First-principles data

Crystal, Symmetry, Case, Method, Remark, Sheet-normal dilatation [Å]
Cu, "Fm-3m, #225", "decohesion at a (100) layer of gallium atoms substituting for copper, Ga in the uncleaved crystal, Ga areal density 3.92 nm⁻², i.e. 1 per 4 primitive 2D cells, uncharged cell, interlayer spacing 1.79 Å at the cut", r²SCAN, estimated from the stress that remains, 0.09